Calculated properties

formula, space group, case, functional, remark, result
cubic VInF3, Pm-3m, -, hybrid DFT (HSE06), -, volume 14.9 Å³ per atom
hexagonal ScInSe2, P63/mmc, -, DFT (r2SCAN), -, lowest optical phonon at the zone centre (negative if imaginary) 35.39 cm⁻¹
rhombohedral Hf2ZnGa3, R-3m, -, DFT-PBEsol, -, "elastic constant C33 259.5 GPa; elastic constant C44 88.84 GPa; Drude plasma energy (mean over directions) 3.059 eV; Drude plasma energy (in the basal plane) 3.145 eV; Drude plasma energy (along c) 2.879 eV; resistivity times mean free path, ρλ (mean over directions) 21.86 10⁻¹⁶ Ω m²"
cubic CaGa2O4, Fd-3m, -, GFN1-xTB (tight binding), -, shear modulus (Hill average) 39.04 GPa; Young's modulus (Hill average) 105.0 GPa; elastic constant C11 147.1 GPa; elastic constant C12 96.07 GPa; elastic constant C44 51.96 GPa; Poisson's ratio (Hill average) 0.345
orthorhombic Sc2B3C, Imm2, -, DFT-PBEsol, -, elastic Debye temperature 1158 K
Li2ZnSnTe4, I-42m, -, DFT (r2SCAN), -, volume 31.2 Å³ per atom
CuRh2Pt, I4/mmm, on the lattice of IrRh2Pt, DFT-PBEsol, -, resistivity at 300 K 15.0 μΩ cm
Ta2AgCu5, P4/mmm, -, r²SCAN+rVV10+SOC, -, theoretical band gap 0.00 eV
orthorhombic Fe4Co2Al3Si3, Imm2, -, HSE12s, -, volume 10.3 Å³ per atom
rhombohedral Ba2HgO3, R-3m, -, WC, -, theoretical smallest direct gap 2.465 eV
NaHf2N3, P-3m1, -, DFT (LDA), doubtful: it includes the strain energy of another functional's geometry, formation energy -2.02 eV per atom
ZnCuP, P-62m, -, hybrid DFT (HSE06), -, theoretical band gap 0.00 eV
tetragonal Cs2AlBr5, P4/mmm, -, hybrid DFT (HSE06), -, density 3.608 g/cm³; mean distance to the nearest neighbour 2.830 Å; lattice constant a 7.758 Å; lattice constant c 5.294 Å; mean distance from the Br site to its first shell of neighbours 2.528 Å
Cd3In3Bi3SeS2, Cm, -, DFT (r2SCAN), -, density 6.184 g/cm³; mean distance to the nearest neighbour 2.671 Å; lattice constant a 7.855 Å; lattice constant b 13.61 Å; lattice constant c 7.749 Å; β of the conventional cell 109.7 °
tetragonal ordered K2S0.5Se0.5, P4/mmm, -, MS2, -, volume 35.4 Å³ per atom
hexagonal MoNiCu, P-6m2, -, EAM (force field), -, shear modulus (Hill average) 44.94 GPa; Young's modulus (Hill average) 120.5 GPa; elastic constant C11 214.3 GPa; elastic constant C12 99.00 GPa; elastic constant C13 63.21 GPa; elastic constant C33 252.7 GPa
orthorhombic Cu3TaS2Te2, Cmm2, -, DFT (r2SCAN), -, lowest optical phonon at the zone centre (negative if imaginary) 69.49 cm⁻¹; mean electronic relative permittivity 7.214; long-wavelength refractive index (mean over directions) 2.686
B2AsP, R3m, 1 + 1 superlattice, DFT-PBEsol, -, volume 12.5 Å³ per atom
Ir2ZnZr, I4/mmm, -, N12, -, density of states within about 0.4 eV of the Fermi level 0.237 states/eV per atom
tetragonal LuScTe, P4/nmm, -, HSE12, -, theoretical band gap 0.00 eV
trigonal WRe2S5Te, P3m1, -, HSE06+D3(BJ), -, theoretical band gap 0.00 eV
monoclinic Ga3Al2Bi3Sb2, C2, +1.6% biaxial strain in the (001) plane, DFT-PBEsol, -, volume 31.1 Å³ per atom
HfZrPd4, Cmmm, -, hybrid DFT (HSE06), -, density of states within about 0.4 eV of the Fermi level 0.429 states/eV per atom; highest zone-centre vibration of the computed cell 195.5 cm⁻¹
tetragonal CdHgZn2S4, P-42m, +5.4% shear strain between [110] and [001], hybrid DFT (HSE06), -, mean distance to the nearest neighbour 2.403 Å; shortest distance from S to its first shell of neighbours 2.354 Å; longest distance from S to its first shell of neighbours 2.551 Å